Antimony-121 Mössbauer spectra of Ni₉VSb₂ (P4/mmm) was studied in DFT-r2SCAN, where its Sb isomer shift relative to InSb equals 3.20 mm/s, its nuclear quadrupole coupling constant of antimony equals -1.23 mm/s, its antimony electric field gradient (Vzz) equals 2.81 ×10²¹ V/m² and its ηQ(Sb) equals 0.00.
Within r2SCAN+rVV10, antimony-121 Mössbauer spectra of BiBa₈Sb₃I₄ (R3̄m) is found to have a Sb isomer shift relative to InSb of 1.16 mm/s, a nuclear quadrupole coupling constant of antimony of -2.14 mm/s, an antimony electric field gradient (Vzz) of 4.88 ×10²¹ V/m² and a ηQ(Sb) of 0.07.
Antimony-121 Mössbauer spectra of AgLa₂SbS₅ (Cmc2₁) was studied in DFT-r2SCAN, where its Sb isomer shift relative to InSb equals -7.97 mm/s, its nuclear quadrupole coupling constant of antimony equals 1.37 mm/s, its antimony electric field gradient (Vzz) equals -3.13 ×10²¹ V/m² and its ηQ(Sb) equals 0.53.
The 121Sb Mössbauer spectrum of AgSbCl6 (C2/m) was studied in r2SCAN+rVV10, where its Sb isomer shift relative to InSb equals 3.67 mm/s, its nuclear quadrupole coupling constant of antimony equals 1.20 mm/s, its antimony electric field gradient (Vzz) equals -2.73 ×10²¹ V/m² and its ηQ(Sb) equals 0.55.
Antimony-121 Mössbauer spectra of Sn₃Ti₁₂Sb (Pmmm) was studied in DFT-r2SCAN, where its Sb isomer shift relative to InSb equals 2.86 mm/s, its nuclear quadrupole coupling constant of antimony equals -0.01 mm/s, its antimony electric field gradient (Vzz) equals 0.024 ×10²¹ V/m² and its ηQ(Sb) equals 0.57.
Within r2SCAN+rVV10, the 121Sb Mössbauer spectrum of SbBrO2F6 (P2/c) is found to have a Sb isomer shift relative to InSb of 9.95 mm/s, a nuclear quadrupole coupling constant of antimony of -0.56 mm/s, an antimony electric field gradient (Vzz) of 1.28 ×10²¹ V/m² and a ηQ(Sb) of 0.64.
Within DFT-r2SCAN, antimony-121 Mössbauer spectra of NiSbF (Pmn2₁) is found to have a Sb isomer shift relative to InSb of -1.75 mm/s, a nuclear quadrupole coupling constant of antimony of 14.46 mm/s, an antimony electric field gradient (Vzz) of -33.0 ×10²¹ V/m² and a ηQ(Sb) of 0.42.
Within r2SCAN+rVV10, antimony-121 Mössbauer spectra of Sn₃SbTe₄ (I4/mmm) is found to have a Sb isomer shift relative to InSb of -4.87 mm/s.
Within DFT-r2SCAN, antimony-121 Mössbauer spectra of GaAu₈Sb₂ (C2/m) is found to have a Sb isomer shift relative to InSb of -1.91 mm/s, a nuclear quadrupole coupling constant of antimony of 3.65 mm/s, an antimony electric field gradient (Vzz) of -8.33 ×10²¹ V/m² and a ηQ(Sb) of 0.00.
The 121Sb Mössbauer spectrum of KYCu2Sb2 (P-3m1) was studied in r2SCAN+rVV10, where its Sb isomer shift relative to InSb equals 1.80 mm/s, its nuclear quadrupole coupling constant of antimony equals 3.57 mm/s, its antimony electric field gradient (Vzz) equals -8.14 ×10²¹ V/m² and its ηQ(Sb) equals 0.00.
Antimony-121 Mössbauer spectra of Y₂Rb₃SbTe₆ (C2/m) was studied in r2SCAN+rVV10, where its Sb isomer shift relative to InSb equals -7.15 mm/s, its nuclear quadrupole coupling constant of antimony equals 1.37 mm/s, its antimony electric field gradient (Vzz) equals -3.13 ×10²¹ V/m² and its ηQ(Sb) equals 0.01.
Antimony-121 Mössbauer spectra of BiCdSb (P3m1) was studied in r2SCAN+rVV10, where its Sb isomer shift relative to InSb equals -1.71 mm/s, its nuclear quadrupole coupling constant of antimony equals -1.79 mm/s, its antimony electric field gradient (Vzz) equals 4.07 ×10²¹ V/m² and its ηQ(Sb) equals 0.00.
Within DFT-r2SCAN, antimony-121 Mössbauer spectra of Sc₃SbO₇ (Cmcm) is found to have a Sb isomer shift relative to InSb of 8.46 mm/s, a nuclear quadrupole coupling constant of antimony of -5.81 mm/s, an antimony electric field gradient (Vzz) of 13.3 ×10²¹ V/m² and a ηQ(Sb) of 0.30.
Antimony-121 Mössbauer spectra of Nb₅Ge₂Sb (I4/mcm) was studied in DFT-r2SCAN, where its Sb isomer shift relative to InSb equals 2.92 mm/s, its nuclear quadrupole coupling constant of antimony equals -3.54 mm/s, its antimony electric field gradient (Vzz) equals 8.07 ×10²¹ V/m² and its ηQ(Sb) equals 0.00.
Antimony-121 Mössbauer spectra of In₂Au₆Sb (P3̄m1) was studied in DFT-r2SCAN, where its Sb isomer shift relative to InSb equals -2.58 mm/s.
Antimony-121 Mössbauer spectra of ordered Ta₀.₅Nb₂.₅Sb (P4̄m2) was studied in DFT-r2SCAN, where its Sb isomer shift relative to InSb equals 3.39 mm/s, its nuclear quadrupole coupling constant of antimony equals 0.40 mm/s, its antimony electric field gradient (Vzz) equals -0.91 ×10²¹ V/m² and its ηQ(Sb) equals 0.85.
The 121Sb Mössbauer spectrum of wurtzite AlSb (P63mc) was studied in r2SCAN+rVV10, where its Sb isomer shift relative to InSb equals 1.49 mm/s, its nuclear quadrupole coupling constant of antimony equals -0.64 mm/s, its antimony electric field gradient (Vzz) equals 1.47 ×10²¹ V/m² and its ηQ(Sb) equals 0.00.
Within DFT-r2SCAN, antimony-121 Mössbauer spectra of AlV₆Sb (Amm2) is found to have a Sb isomer shift relative to InSb of 3.16 mm/s, a nuclear quadrupole coupling constant of antimony of -1.04 mm/s, an antimony electric field gradient (Vzz) of 2.37 ×10²¹ V/m² and a ηQ(Sb) of 0.10.
Antimony-121 Mössbauer spectra of InAg₇Mg₂Sb₂ (Cmmm) was studied in DFT-r2SCAN, where its Sb isomer shift relative to InSb equals -0.02 mm/s, its nuclear quadrupole coupling constant of antimony equals -7.88 mm/s, its antimony electric field gradient (Vzz) equals 18.0 ×10²¹ V/m² and its ηQ(Sb) equals 0.31.
Antimony-121 Mössbauer spectra of AmMnSbO₆ (P3̄1c) was studied in DFT-r2SCAN, where its Sb isomer shift relative to InSb equals 7.76 mm/s, its nuclear quadrupole coupling constant of antimony equals -1.78 mm/s, its antimony electric field gradient (Vzz) equals 4.07 ×10²¹ V/m² and its ηQ(Sb) equals 0.22.
Antimony-121 Mössbauer spectra of Zr₆SbN (R3̄) was studied in DFT-r2SCAN, where its Sb isomer shift relative to InSb equals 2.46 mm/s, its nuclear quadrupole coupling constant of antimony equals -2.90 mm/s, its antimony electric field gradient (Vzz) equals 6.62 ×10²¹ V/m² and its ηQ(Sb) equals 0.00.
Within DFT-r2SCAN, antimony-121 Mössbauer spectra of IrCrSbO₆ (P4₂nm) is found to have a Sb isomer shift relative to InSb of 6.87 mm/s, a nuclear quadrupole coupling constant of antimony of -2.94 mm/s, an antimony electric field gradient (Vzz) of 6.72 ×10²¹ V/m² and a ηQ(Sb) of 0.20.
Within r2SCAN+rVV10, antimony-121 Mössbauer spectra of Bi₂SbS₄Br (C2/m) is found to have a Sb isomer shift relative to InSb of -8.60 mm/s, a nuclear quadrupole coupling constant of antimony of 0.41 mm/s, an antimony electric field gradient (Vzz) of 0.94 ×10²¹ V/m² and a ηQ(Sb) of 0.98.
Antimony-121 Mössbauer spectra of PuSbTe (P4/nmm) was studied in r2SCAN+rVV10, where its Sb isomer shift relative to InSb equals -1.00 mm/s, its nuclear quadrupole coupling constant of antimony equals 17.49 mm/s, its antimony electric field gradient (Vzz) equals -39.9 ×10²¹ V/m² and its ηQ(Sb) equals 0.00.